{"formula": "Cu₂CoAlO₄", "sg": "P-3m1, no. 164", "xc": "DFT (LDA)", "remark": "doubtful: it includes the strain energy of another functional's geometry", "formation energy per atom [eV atom⁻¹]": -1.78}
{"formula": "Ca₂MgO₃", "sg": "P-3m1, no. 164", "xc": "DFT-HSE06", "formation energy per atom [eV atom⁻¹]": -2.89}
{"formula": "Y3Ru2Pb", "sg": "P4/mmm", "xc": "DFT-r2SCAN", "formation energy per atom [eV atom⁻¹]": -0.46}
{"formula": "IrSeSO₈", "sg": "Cm, no. 8", "xc": "DFT (LDA)", "remark": "doubtful: it includes the strain energy of another functional's geometry", "formation energy per atom [eV atom⁻¹]": -0.99}
{"formula": "Ba₂AlSnP", "sg": "P2₁/m, no. 11", "xc": "DFT-r2SCAN", "formation energy per atom [eV atom⁻¹]": -0.92}
{"formula": "Mo₂Co₃Si Laves phase", "xc": "DFT-PBEsol", "formation energy per atom [eV atom⁻¹]": -0.37}
{"formula": "Ba₂ZnSbBi", "sg": "Cmc2₁, no. 36", "xc": "SG4", "remark": "doubtful: it includes the strain energy of another functional's geometry", "formation energy per atom [eV atom⁻¹]": -0.75}
{"formula": "VAu", "sg": "P4/mmm, no. 123", "xc": "PET-OMat-S (machine-learned potential)", "formation energy per atom [eV atom⁻¹]": 0.05}
{"formula": "C₂H₄N₂S₂", "sg": "P2₁/c, no. 14", "xc": "rVV10", "formation energy per atom [eV atom⁻¹]": -0.01}
{"formula": "RuIr₇", "sg": "Fm-3m, no. 225", "xc": "PET-OMat-S (machine-learned potential)", "formation energy per atom [eV atom⁻¹]": -0.02}
{"formula": "MoSn₂S₆", "sg": "P-31m, no. 162", "xc": "DFT-HSE06", "remark": "doubtful: it includes the strain energy of another functional's geometry", "formation energy per atom [eV atom⁻¹]": -0.37}
{"formula": "GeSi₄C₂", "sg": "R3m, no. 160", "xc": "PET-OMAD-S (machine-learned potential)", "formation energy per atom [eV atom⁻¹]": 0.28}
{"formula": "BeHg₂Zn₂S₅", "sg": "C222₁, no. 20", "xc": "DFT-r2SCAN", "formation energy per atom [eV atom⁻¹]": -0.68}
{"formula": "SrNa₂SiTe₄", "sg": "I222, no. 23", "xc": "SOGGA", "formation energy per atom [eV atom⁻¹]": -0.73}
{"formula": "SiO₂", "sg": "I4₁/amd, no. 141", "case": "started as anatase", "xc": "optB86b-vdW", "remark": "doubtful: it includes the strain energy of another functional's geometry", "formation energy per atom [eV atom⁻¹]": -2.79, "experiment": "SiO2 (phase not stated): formation enthalpy -910.7 kJ/mol (298 K)"}
{"formula": "AuScSe₂", "sg": "P3m1, no. 156", "xc": "RPA@r2SCAN", "remark": "doubtful: it includes the strain energy of another functional's geometry", "formation energy per atom [eV atom⁻¹]": -1.03}